crystal  symmetry  system  functional  remark  smallest-magnitude principal value of the ²⁹Si hyperfine tensor [MHz]  median-magnitude eigenvalue of A(²⁹Si) [MHz]  ²⁹Si principal hyperfine coupling constant of largest magnitude [MHz]
α-quartz SiO2  P3221  Ge on Si's site next to interstitial O, charge +1, spin 1/2, about C1 symmetry, nucleus: Si with 4 O at 1.57 to 1.76 Å, 2.47 Å from the atom with the most spin  HSE06  the isotropic part lacks core polarization  6.63  9.74  10.2
diamond cubic Si  -  substitutional gold adjacent to interstitial carbon (Au_Si–C_i), charge -2, spin 1/2, about Cs symmetry, nucleus: Si with 4 Si at 2.33 to 2.37 Å, 3.29 Å from the atom with the most spin, mean of 2 alike  HSE06  the isotropic part lacks core polarization  -63.9  -64.5  -82.4
4H-SiC  -  carbon on the silicon site adjacent to interstitial hydrogen (C_Si–H_i), 4H polytype, charge 0, spin 1/2, on the hexagonal site of Si, about Cs symmetry, nucleus: Si with 4 C at 1.88 to 2.00 Å, 3.19 Å from the atom with the most spin  HSE06  the isotropic part lacks core polarization  -75.1  -75.4  -94.3
β-Si3N4  -  magnesium dopant on a silicon site adjacent to a vacancy on the nitrogen sublattice (Mg_Si–V_N), charge -2, spin 1/2, on the N site with 3 Si at a mean 1.73 Å, about Cs symmetry, nucleus: Si with 3 N at 1.78 Å, with the most spin  HSE06  the isotropic part lacks core polarization  -810  -811  -910